Computed values

When La-doped polar orthorhombic ZrO2 (Pca2₁) with La on 6.25% of cation sites and charge-compensating vacancies on 1.56% of O sites (fully relaxed, single Zr30La2O63 SQS) is calculated with PBEsol, the mean static dielectric constant at fixed strain is 27.5, the static dielectric constant for E ∥ a (long axis), clamped cell is 23.5, the ε_b at fixed strain (static) is 29.2 and the static relative permittivity ε_r along the polar c-axis at constant strain is 29.9.
When RP Ca3Hf2O7 ((001) film at 0% biaxial strain, space group Cmc21, the ideal Ruddlesden-Popper cell's axes a ≤ b, single domain at 0 K and fixed strain) is calculated with PBEsol (remark: not checked against measurements), the mean static relative permittivity is 23.0, the static dielectric constant ε_s normal to the film plane is 20.8, the a-axis static dielectric constant is 24.2, the static dielectric constant along b is 24.2 and the static relative permittivity along the c axis is 20.8.
We ran r2SCAN+rVV10 on P21/c monoclinic ZrO2 with cation-site Y (6.25%) and anion-site F (3.12%) (fully relaxed, single Zr30Y2O62F2 SQS) and found that its mean static dielectric constant at fixed strain is 19.3, its smallest eigenvalue of the static ε_r tensor at zero strain change is 16.0, its median principal value of the static relative permittivity tensor, constant strain is 20.4 and its maximum principal value of the clamped static dielectric tensor (constant strain) is 21.5.
We ran PBEsol on the P21/c monoclinic phase of ZrO2 with Sc dopants at 6.25% of cation sites and charge-neutralizing O vacancies at 1.56% of sites (in-plane lattice fixed to the polar phase's (111) plane at +1% biaxial strain, most stable orientation of this phase, one Zr30Sc2O63 special quasirandom structure) (remark: not checked against measurements) and found that its mean static dielectric constant at fixed strain is 21.8, its static permittivity normal to the film at fixed strain, with its long axis at about 55° to the film's normal, its twofold axis at about 55° to the film's normal and the normal within its obtuse angle is 22.9, its orientationally averaged ε_∞ is 5.45, its smallest eigenvalue of the static ε_r tensor at zero strain change is 19.3, its median principal value of the static relative permittivity tensor, constant strain is 22.5 and its maximum principal value of the clamped static dielectric tensor (constant strain) is 23.5.